cubic calcium sulfate (CaSO<sub>4</sub>) (space group F-43m, #216), (110)-oriented surface, thickness t = 6.0 Å
functional: r2SCAN
electron affinity: 1.86 eV